Computed values

When gaseous Nb(NtBu)(OH)3⁻ (doublet, anion of: (tert-butylimido)trihydroxoniobium) is calculated with ωB97X-D3(BJ), the Hirshfeld charge on the Nb atom is 0.63 e, the Hirshfeld charge on the tert-butylimido ligand is -0.57 e, the least positive Hirshfeld charge on one hydroxo ligand is -0.37 e, the most positive Hirshfeld charge on one hydroxo ligand is -0.32 e, the Hirshfeld spin population on the Nb atom is 0.85 and the Hirshfeld spin population on the tert-butylimido ligand is 0.01.
We ran ωB97X-D3(BJ) on gaseous NbI2⁻ (quintet, anion of: niobium diiodide) and found that its Hirshfeld charge on the Nb atom is -0.08 e, its Hirshfeld charge on each I atom is -0.46 e, its Hirshfeld spin population on the Nb atom is 3.75 and its Hirshfeld spin population on each I atom is 0.13.
When gaseous Nb(OEt)4 (name: tetraethoxoniobium) is calculated with ωB97X-D3(BJ), the Hirshfeld charge on the Nb atom is 0.82 e, the Hirshfeld charge on each ethoxo ligand is -0.20 e, the Hirshfeld spin population on the Nb atom is 0.80 and the Hirshfeld spin population on each ethoxo ligand is 0.06.